- holmium stannate pyrochlore (2 1 1): r²SCAN (remark: may be polar) γ_surf 1.99 J m-2
- Cu2HgSnTe4 (1 2 1) (space group #82): r²SCAN+rVV10 γ_surf 0.49 J m-2
- Mg3Te2Se (1 0 0) (space group #36): r²SCAN+rVV10 γ_surf 0.46 J m-2
- ScRuSn (space group I4/mmm), (001) surface: r²SCAN γ_surf 0.56 J m-2
- Hf2CoCuSn2 (10-12) (space group #156), no spin: r²SCAN γ_surf 1.72 J m-2
- Mg2RhCu3 (space group R-3m), (11-26) surface: r²SCAN+rVV10 γ_surf 1.76 J m-2
- NiIr2 (1 1 0) (space group #71), no spin: r²SCAN γ_surf 2.32 J m-2
- La2Rh3Ga (space group R-3m), (20-25) surface: r²SCAN (remark: perhaps lowered by a distortion) γ_surf 1.25 J m-2